Compound, Space group, System, Theory, Result
AgGaSe3Zn(0 1 0) surface, "Cm, no. 8", -, "HSE06, as a correction to r²SCAN+rVV10", "E_vac − E_VBM (HSE06) 5.62 eV; E_vac − E_CBM (HSE06, most stable face) 4.42 eV"
Ti2AsTe2, R-3m, -, r²SCAN+rVV10, degree of elongation of the equilibrium particle shape 1; flatness of the crystal's equilibrium form 3.68; fraction of the Wulff shape covered by the predominant {hkl} family 64 %; weighted surface energy of the Wulff shape 0.39 J m⁻²; formation energy of a 5 nm nanoparticle -0.836 eV/atom; degree of sphericity of the equilibrium crystal habit 0.69
AlSiTi6, "P-6m2, no. 187", neutral Ti vacancy, r²SCAN, net moment change per monovacancy (ΔM_vac) 1 μ_B
tellurium pentoxide (Te2O5), "P21, no. 4", N incorporated on the O sublattice, "the study of a defect (r²SCAN, against HSE06's band edges)", "defect formation energy E_f (E_F at midgap, most favorable chemical potentials) 4.15 eV"